First-principles data

Calculations on a molecularly adsorbed ethylbenzene layer on molybdenum (110) (1.12 nm² cell, PhEt: ethylbenzene) with r²SCAN+rVV10//rev-vdW-DF2 (remark: not checked against measurements; a forced packing, past saturation) yield an average adsorption energy per adsorbate at a coverage of 3.6 nm⁻² (negative if bound) of -1.37 eV.
Calculations on an In atom (neighbours O at 2.02, 2.03, 2.08 and 2.12 Å; nearest metal Zn at 3.18 Å; 5.23 Å from the defect) at an O vacancy (charge +1; the missing O was bonded to 2 In and 1 Ga; nearest metals Ga at 1.8 Å, In at 2.0 Å, In at 2.5 Å, Ga at 3.5 Å and In at 3.5 Å) in InGaZnO₄ quenched into the amorphous state at 270 K ps⁻¹ with LAK on r²SCAN geometries (remark: a learned potential made the glass; this form is never the stable one in HSE06) yield an atomic s spin population ρs in the PAW sphere of 0.002 electrons, a p component of the local spin magnetization in the PAW sphere of 0.002 electrons and a spin-up minus spin-down d occupation in the atom's PAW sphere of 0.001 electrons.
Calculations on the reaction HCl(g) → HCl(surface, split or whole) on initially bare Si0.5Ge0.5(100), with buckled dimers (p(2×2)), after adsorbing 6.5 HCl per nm² (1.23 nm² cell) with r²SCAN+rVV10 (remark: this method missed its lab check on metals; a rebuilt layer, which a real surface needn't reach; one random arrangement of the alloy) yield an average reaction energy from zero to this coverage of -1.77 eV and a mean reaction energy between 4.9 nm⁻² and this coverage of -0.98 eV.
Calculations on Zr-O bond breaking by F⁻(aq) in ZrO₂ modeled as a ZrF₃-OZr(OH)₃ cluster (1 M etchant, 3 more waters treated explicitly, bond from the metal to the incoming group forms first) with LC-ωPBE-D3(BJ)/SMD//B3LYP-D4 (remark: this method missed its lab check; the change with temperature is unreliable; the metal has fewer neighbors than in many solids, so may react far more easily than its film; the metal may hold too few waters; ωB97M-V's barriers on metals are below measured ones; forms with a further bridge, which can be much lower, were left out) yield a log10(k_Eyring/s⁻¹) per bond at 80 °C with 1 mol/L etchant of 2.4.
With HISS, we obtain for a silicon dangling bond back-bonded to three oxygen atoms near the interface of SiO₂ with Si₀.₇₅Ge₀.₂₅(110) coherently strained to Si (a-SiO₂ side of interface 2, d = 4.3 Å) (remark: one site in one model; one charge is only metastable; the same calculation in HSE06 missed its lab check) a trap energy ET − EV for the 0/-1 transition, with respect to the Si₀.₇₅Ge₀.₂₅ valence band of 2.10 eV.
With PBEsol (partly with r²SCAN force constants) + T-matrix and Boltzmann transport, we obtain for a Mgᵢ center in 4H-SiC (4H phase, defects with charge +2, ignoring phonon scattering by free carriers, mean over crystal directions) (remark: the same calculation in r2SCAN missed its lab check on dopants that give free carriers; the defect's scattering is probably a little low; from a small supercell, whose images affect the defect strongly) a κL at 300 K with 1 × 10¹⁷ defects/cm³ of 425 W/mK, a phonon thermal conductivity at 300 K and a defect density of 1 × 10¹⁸ cm⁻³ of 420 W/mK, a lattice thermal conductivity κl (300 K, 1e19 defects/cm³) of 385 W/mK, a phonon thermal conductivity at 300 K and a defect density of 1 × 10²⁰ cm⁻³ of 264 W/mK and a lattice thermal conductivity at 300 K for a defect concentration of 1 × 10²¹ cm⁻³ of 125 W/mK.
Calculations on a Ga atom (neighbours O at 1.84, 1.86 and 1.88 Å; H at 1.72 and 1.91 Å; nearest metal In at 3.02 Å; 1.72 Å from the defect) at an O vacancy holding two H (charge 0; as two H on metals; the missing O was bonded to 2 In and 2 Ga; nearest metals Ga at 1.7 Å, Ga at 2.2 Å, In at 2.4 Å, In at 2.4 Å and Zn at 3.6 Å) in amorphous indium gallium zinc oxide with an atomic ratio of In:Ga:Zn = 4:2:3 with LAK on r²SCAN geometries (remark: such values missed their lab check; a learned potential made the glass) yield a ⁷¹Ga quadrupole coupling constant (C_Q) of 23.6 MHz and an electric-field-gradient (EFG) asymmetry η of 0.52.
With r²SCAN+rVV10, we obtain for the reaction N-H* + SiMe3(NMe2) → N-SiMe3* + HNMe2 (SiMe3(NMe2) = (dimethylamino)trimethylsilane) on amorphous Si3N4 with 4.3 NH2 and 4.3 NH per nm² (1.16 nm² cell) (remark: this method missed its lab check on barriers; its edge-sharing tetrahedra may be unusually reactive; one patch of a glass that a learned potential made; the slab has a lower form) a transition-state energy relative to the adsorbed state of 1.38 eV and a saddle-point energy relative to the isolated reactants of 0.67 eV.
With scalar-relativistic PBE0, we obtain for the Ne + Na system (two neutral atoms in free space) (lowest state found, E(AB) − E(A) − E(B)) (remark: not checked against measurements) a V(r = 0.8 Å) of 82.93 eV, a V(r = 0.9 Å) of 56.12 eV, a V(r = 1 Å) of 34.90 eV, a V(r = 1.1 Å) of 21.40 eV, a V(r = 1.2 Å) of 13.13 eV and a V(r = 1.3 Å) of 8.093 eV.
With r²SCAN+rVV10, we obtain for wurtzite-structure AlN with 8.33% of its cation sites occupied by B (uniform switching path through layered-hexagonal, (0001) film, ε_biax = -3%, one quasirandom Al₄₄B₄N₄₈ cell) (remark: not checked against measurements) a polarization switching barrier of 590.7 meV per formula unit and a relative energy of the reversed state (initial state = 0, dopants not redistributed) of 0.0 meV per formula unit.
Calculations on the recoil ejection of SiCl3 from the surface of surface formed when 10.2 Cl atoms per nm² are added to clean Si(100) with p(2×2) dimer buckling (whole SiCl₃ group kicked along the outward surface normal, 1 Si–Si bond to the surface, group's Si atom 1.03 Å below the topmost atom, 1.18 nm² cell, 0 K) with r2SCAN (remark: this method missed its lab check on differences between elements' cohesive energies) yield a frozen-fragment dissociation energy for loss of neutral SiCl₃ of 2.59 eV.
Calculations on the surface dissociation step AlHCl* + * → AlCl* + H* on Al/Sc-terminated Al₃Sc(111) with harmonic transition-state theory on optB88-vdW//rev-vdW-DF2 (remark: the same calculation in rev-vdW-DF2 missed its lab check on barriers) yield a log10 k_fwd (s⁻¹) at 200 °C of 8.7, a log10 k_fwd (s⁻¹) at 300 °C of 9.5, a log10 k_fwd (s⁻¹) at 400 °C of 10.1 and a lg(k_rev/s⁻¹) at 300 °C, site-normalised, unit coverages of 8.6.
Calculations on a C atom (in a molecule with no bond to the surface; bonded to 2 H, O and C; C-O 1.44 Å, C-C 1.51 Å) of intact adsorbed (3-aminopropyl)triethoxysilane on amorphous SiO2 with 4.1 OH per nm² (coverage 0.69 per nm²) with PBEsol ΔSCF on r²SCAN+rVV10 geometries (remark: its lab check passed, but had no case like this; one small patch, and a learned potential made the glass; the surface is metastable, as it has a lower form) yield a C 1s core-level binding energy (CLBE, from the surface's pre-adsorption vacuum level, aligned to one measured peak) of 291.82 eV.
With HSE06 on r²SCAN geometries, we obtain for zirconium on an indium site at an I2-type (0001) stacking fault in InN [P6₃mc, No. 186] (charge state +1) (remark: not checked against measurements) a dopant segregation energy at the site closest to the fault plane, taken from the side of the polar fault with the lower dopant energy, negative values meaning segregation is favored of 0.172 eV and a dopant segregation energy at the most favorable site near the fault, taken from the side of the polar fault with the lower dopant energy, negative values meaning segregation is favored of -0.002 eV.
Calculations on the aqueous cleavage of the Si-H bond of Si-H at a corner of a ten-atom cage cut from silicon and capped with H, as on a (111) face (a cluster model of silicon) by HF2⁻ (microsolvated by 3 extra waters, 1 mol/L etchant, associative route) with PBE0-D3(BJ)/SMD//B3LYP-D4 (remark: this method missed its lab check) yield a free energy of the pre-reaction complex with respect to the isolated reactants at 25 °C of 30.5 kJ mol⁻¹, a G(TS1) − ΣG(isolated reactants) at 25 °C (Si–F bond formation and 2 H transfers) of 76.5 kJ mol⁻¹, a ΔG of the adduct intermediate with respect to the separate reactants at 25 °C of 67.8 kJ mol⁻¹, a ΔG(separated reactants → TS2) for Si–H bond cleavage with transfer of H at 25 °C of 121.0 kJ mol⁻¹ and a ΔG of the product complex vs. separated reactants (25 °C) of 10.2 kJ mol⁻¹.
With r²SCAN ΔSCF on r²SCAN+rVV10 geometries, we obtain for a C atom (bonded to H, 2 C and Pt, and to Al of the surface) of intact adsorbed Pt(MeCp)Me3 on clean α-Al₂O₃(0001) (adsorbed at an areal density of 0.73/nm²) (remark: its lab check passed, but had no case like this) a C 1s core-level binding energy (CLBE, from the surface's pre-adsorption vacuum level, aligned to one measured peak) of 290.11 eV.